{"compound": "methylated a-SiO2 representing SiOCH, with surface densities of 2.8 nm⁻² for Si-CH3 and 1.4 nm⁻² for OH", "system": "reaction CoCp(CO)2 → Co(C5H5)(CO)* + CO (CoCp(CO)2 = dicarbonyl(cyclopentadienyl)cobalt), 1.45 nm² slab cell, gas phase at 10 Pa", "method": "transition-state theory on r2SCAN+rVV10", "remark": "this method missed its lab check on sticking probabilities; one patch of a glass that a learned potential made; the slab may have a lower form; with estimated vibrations", "log₁₀ of the Arrhenius prefactor for the surface reaction starting from the adsorbed state, in s⁻¹, at 250 °C": 12.9, "lg(k/s⁻¹) for the reaction starting from the adsorbed state, 250 °C": -5.3}
{"compound": "beta-Si3N4 (0001) with 6.0 OH and 6.0 NH groups per nm²", "system": "reaction O-[C3H9Si]* + MoCl5 → O-MoCl4* + [C3H9Si]Cl at a full inhibitor layer of (dimethylamino)trimethylsilane (bound by SiMe3(NMe2) + H* → SiC3H9* + C2H7N; 2.0 per nm²), less one molecule per cell,, 1.50 nm² slab cell, gas phase at 10 Pa", "method": "transition-state theory on r2SCAN+rVV10", "remark": "not checked against measurements; an unconfirmed saddle; the slab has a lower form; with estimated vibrations", "log₁₀ of the Arrhenius prefactor for the surface reaction starting from the adsorbed state, in s⁻¹, at 400 °C": 13.2, "lg(k/s⁻¹) for the reaction starting from the adsorbed state, 400 °C": -11.5}
{"compound": "bare Ru(0001)", "system": "reaction [C2F3O2]* + HfCl4 → Cl* + [C2F3O2]HfCl3* at a full inhibitor layer of CF3COOH (bound by CF3COOH → C2O2F3* + ½ H2; 6.3 per nm²), less one molecule per cell,, 1.57 nm² cell, gas at 10 Pa", "method": "transition-state theory on r2SCAN+rVV10", "remark": "not checked against measurements; from a constrained structure, not a true saddle; the top may be a constrained point on the way into the layer; with estimated vibrations", "log₁₀ of the Arrhenius prefactor for the surface reaction starting from the adsorbed state, in s⁻¹, at 250 °C": 12.6, "lg(k/s⁻¹) for the reaction starting from the adsorbed state, 250 °C": 0.9}
{"compound": "bare W(110)", "system": "reaction Si2Cl6 → Si(SiCl3)Cl2* + Cl* at a full inhibitor layer of butanethiol (bound by BuSH → C4H9* + S* + ½ H2; 2.7 per nm²), 1.48 nm² cell, gas at 10 Pa", "method": "transition-state theory on r2SCAN+rVV10", "remark": "not checked against measurements; from a constrained structure, not a true saddle; the true top may be higher; with estimated vibrations", "log₁₀ of the Arrhenius prefactor for the surface reaction starting from the adsorbed state, in s⁻¹, at 400 °C": 12.4, "lg(k/s⁻¹) for the reaction starting from the adsorbed state, 400 °C": 7.4}
{"compound": "clean (111) surface of copper", "system": "reaction Ru(tmm)(CO)3 → Ru(tmm)(CO)2* + CO* (Ru(tmm)(CO)3 = tricarbonyl(trimethylenemethane)ruthenium) at a full inhibitor layer of CF3COOH (bound by CF3COOH → C2O2F3* + ½ H2; 6.1 per nm²), 1.48 nm² slab cell, gas phase at 10 Pa", "method": "transition-state theory on r2SCAN+rVV10", "remark": "not checked against measurements; a surface atom is drawn up, over an unknown barrier; an unconfirmed saddle; with estimated vibrations", "log₁₀ of the Arrhenius prefactor for the surface reaction starting from the adsorbed state, in s⁻¹, at 250 °C": 13.0, "lg(k/s⁻¹) for the reaction starting from the adsorbed state, 250 °C": -7.9}